Simulation summary

Calculations on NiCuAl₄ (space group P3̄m1) with HSE06 yield a theoretical band gap of 0.0 eV. Calculations on the (001) facet of AuSn (space group Pnma) (5.6 Å thick) with PBEsol yield a mean distance to the nearest neighbour of 2.801 Å, a distance between the film's outermost nuclei of 2.884 Å and a shortest distance between two atoms of 2.801 Å. With PBEsol+DMFT, we obtain for a substitutional beryllium impurity at the iron site (Be_{Fe}) in MnFe₂Si (space group Fm3̄m) (Be doping level: 25%) a largest lasting moment of a d shell in the paramagnet of 2.519 μB and a largest instantaneous moment of a d shell of 2.906 μB. With PBEsol, we obtain for the (100) facet of Ni₇GaP₂ (space group I4/mmm) (5.4 Å thick) a density of states within about 0.2 eV of the Fermi level of 0.616 states/eV per atom. With r²SCAN+SOC, we obtain for the (112̄0) facet of Rh₃Zn₂Sb (space group P3̄m1) (4.3 Å thick) a density of states within about 0.2 eV of the Fermi level of 0.689 states/eV per atom. With r2SCAN, we obtain for ordered Zr₀.₅Ti₀.₅As (space group P6₃mc) a volume of 19 Å³/atom. Calculations on a substitutional indium impurity at the cadmium site (In_{Cd}) in hexagonal lithium cadmium borate (1 in every 6 substituted) with HSE06 (remark: doubtful) yield a net spin moment of the cell of 0.000 μB and a largest spin moment on one atom of 0.000 μB. Calculations on a substitutional tantalum impurity at the zirconium site (Ta_{Zr}) in ZrTiMo₂Si₄ (space group Pmm2) (1 in every 4 substituted) with BEEF-vdW yield a density of states within about 0.4 eV of the Fermi level of 0.621 states/eV per atom. Calculations on the (112̄0) facet of Ru₃Rh₃Co₂ (space group R3̄m) (5.3 Å thick) with PBEsol yield a work function of 4.7 eV. With r²SCAN+D3(BJ), we obtain for a freestanding sheet of YInSe₃ (space group P3m1) (layer count 1) a theoretical band gap of 0.8 eV. Calculations on MgVO₃ (space group Cmcm) with N12-SX yield a theoretical band gap of 3.9 eV. With PET-OMat-S (machine-learned potential), we obtain for ordered Mg₀.₂₅Cd₀.₇₅S (space group P4̄3m) an elastic Debye temperature of 243.8 K. Calculations on CrZn4 (space group I4/m) with HSE12s yield a theoretical band gap of 0.0 eV. With HSE06, we obtain for the (100) facet of BiInSe₃ (space group Pnma) (9.8 Å thick) a surface energy of 0.2 J/m2. With MACE-MPA-0 (machine-learned potential), we obtain for the (001) facet of Sc₂CoSiGe (space group C2/m) (8.3 Å thick) a surface energy of 1.2 J/m2. With PBEsol, we obtain for a slab cut parallel to the (010) plane of MgLa₂IrO₆ (roughly 8 angstroms thick) a largest spin moment on one atom of 0.465 μB. With r²SCAN+SOC, we obtain for the (110) facet of TiAgAl₂ (space group P4mm) (8.4 Å thick) (remark: doubtful: it includes the strain energy of another functional's geometry) a surface energy of 1.3 J/m2. Calculations on the (100) facet of LaCo₂P₂ (space group P4/nmm) (4.0 Å thick) with SOGGA (remark: doubtful: it includes the strain energy of another functional's geometry) yield a surface energy of 1.6 J/m2. As measured, Al2O3 (C2/m) has a band gap of 7.4 eV (θ). With HSE06, we obtain for θ-Al2O3 (space group C2/m) a theoretical widest gap near the Fermi level of 6.594 eV and a theoretical gap between filled and empty levels of 6.594 eV. With HSEsol, we obtain for a freestanding sheet of SbS₂ (space group C2/m) (4 monolayers) an ionization energy of 5.2 eV. With TPSS, we obtain for Ba3Mg2As4 (space group C2/m) (remark: doubtful: it includes the strain energy of another functional's geometry) a formation energy of -1.1 eV/atom. With PBEsol, we obtain for a neutral magnesium monovacancy (V_{Mg}) in MgSc₂Au₄Al (space group R3̄m) (32-atom supercell, elemental reference states) a formation energy of 2.0 eV. Calculations on a substitutional nickel impurity at the rhodium site (Ni_{Rh}) in Mg₆Rh₂Pt (space group P3̄m1) (1 in every 8 substituted) with MS-PBEl (remark: doubtful: it includes the strain energy of another functional's geometry) yield a substitution energy of 1.1 eV. With PBEsol, we obtain for a neutral calcium antisite on the barium site (Ca_{Ba}) (next to 2 Ba, 8 Ca and 4 Sr) in Ba₅Sr₂Ca₅ (space group C2/m) (36 atoms/cell) a density of states within about 0.4 eV of the Fermi level of 1.404 states/eV per atom.